{"compound": "Ru(0001)-(2×2) with 0.25 ML of O in hcp sites", "system": "C atom (bonded to H, 2 C and Ru; one of 4 alike) of intact adsorbed tricarbonyl(1,3-cyclohexadiene)ruthenium, adsorbed at an areal density of 0.99/nm²", "method": "r²SCAN+rVV10", "bond length C-H [Å]": 1.09, "shortest bond length C-C [Å]": 1.42, "longest bond length C-C [Å]": 1.51, "bond length C-Ru [Å]": 2.24, "height above the adsorbate-free surface's top heavy atom [Å]": 3.0}
{"compound": "amorphous SiO2 surface at a coverage of 4.1 OH per nm²", "system": "C atom (in a molecule with no bond to the surface; bonded to 3 H and Si; one of 3 alike) of intact adsorbed SiMe3(NEt2), adsorbed at an areal density of 0.69/nm²", "method": "r²SCAN+rVV10", "remark": "one small patch, and a learned potential made the glass; the surface is metastable, as it has a lower form; at best metastable, as a reacted form is lower", "bond length C-H [Å]": 1.09, "bond length C-Si [Å]": 1.86, "height above the adsorbate-free surface's top heavy atom [Å]": 0.2}
{"compound": "amorphous HfO2 surface at a coverage of 6.7 OH per nm²", "system": "C atom (bonded to 3 H and C; one of 3 alike) of intact adsorbed tBuCOOH, adsorbed at an areal density of 0.84/nm²", "method": "r²SCAN+rVV10", "remark": "one small patch, and a learned potential made the glass; at best metastable, as a reacted form is lower", "bond length C-H [Å]": 1.09, "bond length C-C [Å]": 1.54, "height above the adsorbate-free surface's top heavy atom [Å]": -0.3}
{"compound": "bare Rh(111)", "system": "C atom (bonded to H and 2 C, and to 3 Rh of the surface) of intact adsorbed MgCp2, coverage 1.01 per nm²", "method": "r²SCAN+rVV10", "remark": "partly dissociated, with a bond stretched by over 18%; at best metastable, as a reacted form is lower", "bond length C-H [Å]": 1.13, "shortest bond length C-C [Å]": 1.45, "longest bond length C-C [Å]": 1.46, "shortest bond length C-Rh (to the surface) [Å]": 2.21, "longest bond length C-Rh (to the surface) [Å]": 2.53, "height above the adsorbate-free surface's top heavy atom [Å]": 1.9}
{"compound": "hydroxylated α-Al2O3(0001) termination with 15.3 μ-OH/nm²", "system": "C atom (in C5HF6O2, which has no bond to the surface; bonded to H and 2 C) of reacted hexafluoroacetylacetone (enol) (split into C5HF6O2 (with no bond to the surface) and H (on O)), adsorbed at an areal density of 0.73/nm²", "method": "r²SCAN+rVV10", "remark": "other products may be lower", "bond length C-H [Å]": 1.08, "shortest bond length C-C [Å]": 1.39, "longest bond length C-C [Å]": 1.41, "height above the adsorbate-free surface's top heavy atom [Å]": 3.7}
{"compound": "pristine Cu(111)", "system": "C atom (bonded to 2 H and 2 C) of intact adsorbed Si(nPr)(OMe)3, adsorbed at an areal density of 0.67/nm²", "method": "r²SCAN+rVV10", "bond length C-H [Å]": 1.10, "shortest bond length C-C [Å]": 1.52, "longest bond length C-C [Å]": 1.54, "height above the adsorbate-free surface's top heavy atom [Å]": 3.4}
{"compound": "pristine Mo(110)", "system": "C atom (bonded to 2 H and 2 C) of intact adsorbed (2,4-dimethylpentadienyl)(ethylcyclopentadienyl)ruthenium, adsorbed at an areal density of 0.89/nm²", "method": "r²SCAN+rVV10", "remark": "partly dissociated, with a bond stretched by over 18%", "bond length C-H [Å]": 1.09, "shortest bond length C-C [Å]": 1.50, "longest bond length C-C [Å]": 1.53, "height above the adsorbate-free surface's top heavy atom [Å]": 5.3}
{"compound": "p(2×2) asymmetric-dimer reconstruction of clean Ge(100)", "system": "C atom (bonded to H and 2 C; one of 3 alike) of intact adsorbed pyridine, adsorbed at an areal density of 0.78/nm²", "method": "r²SCAN+rVV10", "bond length C-H [Å]": 1.08, "shortest bond length C-C [Å]": 1.38, "longest bond length C-C [Å]": 1.39, "height above the adsorbate-free surface's top heavy atom [Å]": 3.3}
{"compound": "Si(100)-(2×1), with one Cl on each dimer atom", "system": "C atom (in C2H6In; bonded to 3 H and In; one of 2 alike) of reacted InMe3 (split into C2H6ClIn (with Cl from the slab, with no bond to the surface) and CH3 (on Si)), coverage 0.85 per nm²", "method": "r²SCAN+rVV10", "remark": "other products may be lower", "bond length C-H [Å]": 1.09, "bond length C-In [Å]": 2.14, "height above the adsorbate-free surface's top heavy atom [Å]": 3.3}
{"compound": "(111)-oriented CoSi2 with a bare surface ending in the atomic planes Si, Co, Si", "system": "C atom (in C8H21N2Si; bonded to 2 H, N and C; one of 4 alike) of reacted SiH2(NEt2)2 (split into C8H21N2Si (on Co and Si) and H (on Co)), adsorbed at an areal density of 0.91/nm²", "method": "r²SCAN+rVV10", "remark": "other products may be lower", "bond length C-H [Å]": 1.09, "bond length C-N [Å]": 1.50, "bond length C-C [Å]": 1.52, "height above the adsorbate-free surface's top heavy atom [Å]": 2.7}
{"compound": "pristine Co(0001)", "system": "C atom (bonded to 2 H, C and S) of intact adsorbed EtSH, adsorbed at an areal density of 1.19/nm²", "method": "r²SCAN+rVV10", "remark": "at best metastable, as a reacted form is lower", "bond length C-H [Å]": 1.09, "bond length C-C [Å]": 1.51, "bond length C-S [Å]": 1.84, "height above the adsorbate-free surface's top heavy atom [Å]": 3.2}
{"compound": "pristine W(110)", "system": "C atom (in C2H6N; bonded to 3 H and N; one of 2 alike) of the adsorbed product of the step SiMe3(NMe2) → SiMe3* + NMe2*, adsorbed at an areal density of 0.88/nm²", "method": "r²SCAN+rVV10", "remark": "the product may have lower forms", "bond length C-H [Å]": 1.10, "bond length C-N [Å]": 1.47, "height above the adsorbate-free surface's top heavy atom [Å]": 2.7}
{"compound": "beta-Si3N4 (0001) (clean surface)", "system": "C atom (in CH3; bonded to 3 H, and to Si of the surface; one of 3 alike) of reacted InMe3 (split into In (on N) and 3 × CH3 (on Si)), adsorbed at an areal density of 0.67/nm²", "method": "r²SCAN+rVV10", "remark": "the surface is metastable, as it has a lower form; other products may be lower", "bond length C-H [Å]": 1.09, "bond length C-Si (to the surface) [Å]": 1.87, "height above the adsorbate-free surface's top heavy atom [Å]": 1.4}
{"compound": "gaseous trimethylphosphine (PMe3)", "system": "C atom (bonded to 3 H and P; one of 3 alike), isolated molecule", "method": "r²SCAN+rVV10", "bond length C-H [Å]": 1.09, "bond length C-P [Å]": 1.84}
{"compound": "clean surface of InGaZnO4 in the amorphous phase", "system": "C atom (in C6H16NSi; bonded to 3 H and C; one of 4 alike) of reacted SiH3(NiPr2) (split into C6H16NSi (on Ga and O) and H (on Zn)), adsorbed at an areal density of 0.86/nm²", "method": "r²SCAN+rVV10", "remark": "one small patch, and a learned potential made the glass; other products may be lower", "bond length C-H [Å]": 1.09, "bond length C-C [Å]": 1.52, "height above the adsorbate-free surface's top heavy atom [Å]": 1.5}
{"compound": "pristine AlN(10-10)", "system": "C atom (bonded to 2 H, O and C) of intact adsorbed EtOH, adsorbed at an areal density of 1.08/nm²", "method": "r²SCAN+rVV10", "remark": "at best metastable, as a reacted form is lower", "bond length C-H [Å]": 1.09, "bond length C-O [Å]": 1.46, "bond length C-C [Å]": 1.51, "height above the adsorbate-free surface's top heavy atom [Å]": 2.7}